DFT results

Co₄ZnAl₃ (No. 229) by r2SCAN → V/N 11 Å3/atom
ordered Mg₀.₅Hg₀.₅SiP₂ (No. 82) by r2SCAN → net magnetic moment μ 0.0 μB/atom